Calculations on an O vacancy near the interface of orthorhombic Hf0.5Zr0.5O2(100) on amorphous Al2O3 (5.9 Å into the orthorhombic Hf0.5Zr0.5O2 from interface 1, at a site bonded to 1 Hf + 2 Zr) with HISS (remark: one site in one model; the same calculation in HSE06 missed its lab check) yield a transition level above valence band of orthorhombic Hf0.5Zr0.5O2 (0/-2) of 5.81 eV.
Calculations on the removal of one surface atom as WO2Cl2(g) on W(110) with 3.5 × 10¹⁴ Cl atoms/cm² adsorbed onto its 0.5 ML (2×1) phase of threefold-hollow O (surface unit cell of 1.13 nm²) with rev-vdW-DF2//r2SCAN+rVV10 (remark: not checked against measurements; an upper bound) yield a removal energy (at the easiest site found, with any ligands taken from the surface) of 7.63 eV.
With r2SCAN meta-GGA, we obtain for the hydrogen–titanium complex (H_i–Ti_Si) in 4H-SiC (Si_k site, net magnetic moment 0 μB when the charge is +1 and 1 μB when it is 0) (remark: one charge is never the lowest (negative U); such energies were too low in their lab check) a vertical emission energy if radiative (electron capture at charge +1) of 0.25 eV, a vertical photoionization energy (electron release from charge 0) of 1.39 eV, a vertical emission energy if radiative (hole capture at charge 0) of 1.22 eV and a vertical photoionization energy (hole release from charge +1) of 2.36 eV.
With rev-vdW-DF2, we obtain for isolated In adatom on an unsupported 1T-SnSe2 monolayer (remark: depends on the cell's size; not checked against measurements) a binding energy of the free neutral atom to the sheet (positive if bound) of 2.74 eV.
Calculations on a Zn atom (bonded to 4 O; 3.59 Å from the defect) at an O vacancy (charge +2; the missing O was bonded to 4 In; nearest metals In at 2.3 Å, In at 2.5 Å, In at 2.6 Å, Zn at 3.2 Å and In at 3.4 Å) in amorphous In-Ga-Zn oxide (In:Ga:Zn = 4:2:3) with r2SCAN meta-GGA (remark: not checked against measurements; a learned potential made the glass; without the cell's charged background, about 0.2 eV higher per unit of positive charge; with the core hole its sign may differ) yield an initial-state Zn 1s binding-energy shift (relative to its element's mean in the defect-free film) of -0.05 eV and an initial-state Zn 1s binding-energy shift (relative to the same atom without the defect) of -0.02 eV.
Calculations on the reaction AsH2C(CH3)3(g) → AsHC(CH3)3* + H* (dissociative adsorption; AsHC(CH3)3 goes to the Ga atom and H to the P atom) at the two atoms of one dimer (bare Ga and bare P) on clean GaP(001)-(2×4) mixed-dimer reconstruction (2.36 nm² surface cell) with r2SCAN+rVV10 (remark: its k-points omit Γ, so the gap may be too wide) yield a highest occupied level of the slab (before the step, relative to vacuum) of -4.89 eV and a lowest unoccupied level of the slab (before the step, relative to vacuum) of -3.41 eV.
With PBEsol on HSE06 geometries, we obtain for platinum on a lattice site (Pt_C) in C in Fd-3m (charge -2, spin 1, about C3v symmetry, nucleus: Pt with 7 C at 1.89 to 2.52 Å, part of the defect and with the most spin) (remark: transition-metal guests' couplings missed their lab check; the ground state is unsure; much of the isotropic part may be the PAW potential's error; the orbital term is left out, and may be large) an isotropic ¹⁹⁵Pt hyperfine coupling a of -202 MHz.
With r2SCAN+rVV10, we obtain for a C atom (in C2H6Al; bonded to 3 H and Al) of the adsorbed product of the step AlMe3 → AlMe2* + Me* on bare Cu(100) surface (0.99 nm⁻² coverage) (remark: the product may have lower forms) a bond length C-H of 1.09 Å, a bond length C-Al of 1.96 Å and a height above the adsorbate-free surface's top heavy atom of 3.4 Å.
With harmonic transition-state theory on optB88-vdW//rev-vdW-DF2, we obtain for the reaction Al(CH3CH(CH2)CH3)3* → Al(CH3CH(CH2)CH3)2* + CH3CH(CH2)CH3* on Al-terminated RuAl(100) precovered with 1.9 (EtCp) per nm² (1.61 nm² surface supercell) (remark: the same calculation in rev-vdW-DF2 missed its lab check on clean surfaces' barriers; counts from the reactant's rearranged layer; the top may be too high, as its layer is in a higher form than the reactant's; the search may have missed a lower arrangement of the layer; any barrier to entering the layer is left out; may be too fast, as any rise to the separated fragments isn't counted) a log10 of the reaction probability per collision from the gas (300 °C, if the layer doesn't block it) of -2.6.
With r2SCAN meta-GGA, we obtain for interstitial P in α-NbO2 in I41/a (remark: this charge state isn't settled) a distance from the P atom to its nearest neighbour, O (charge +7) of 1.64 Å and a distance from the P atom to its nearest neighbour, O (charge +5) of 1.66 Å.
Calculations on a free-standing (0001) slab, 0.72 nm thick, of TaN in P-6m2 (conduction along [11-20] at 300 K, ordered array of 6.7 fluorine adatoms per nm² on the upper face of 5 atomic layers ending in tantalum on both sides) with RPBE on rescaled r2SCAN geometries (remark: not checked against measurements; functionals differ widely on its moments) yield a ballistic conductance per width of 4.63 G₀/nm, a ballistic conductance per cross-sectional area of 0.493 ×10¹⁵ S/m², a ratio to the bulk's ballistic conductance per area of 11.9, a ratio to the bulk's conductivity (at the same constant relaxation time) of 10.2 and a ratio to the clean film's ballistic conductance (along the same crystal direction) of 0.565.
With HSE06 hybrid DFT, we obtain for the zirconium–germanium complex (Zr_Al–Ge_Al) in α-Al2O3 in R-3c (charge +1, spin 1/2, about C3 symmetry, nucleus: O with 2 Al at 1.82 to 1.83 Å and 1 Zr at 2.08 Å, 2.34 Å from the atom with the most spin, mean of 3 alike) (remark: this charge is never the stable one) an isotropic ¹⁷O hyperfine coupling a of -72.9 MHz, an axial ¹⁷O hyperfine coupling b (A∥ = a + 2b) of -19.6 MHz, a net spin on the atom (in its Voronoi cell) of 0.121 electrons, a net s spin on the atom (in its PAW sphere) of 0.009 electrons and a net p spin on the atom (in its PAW sphere) of 0.093 electrons.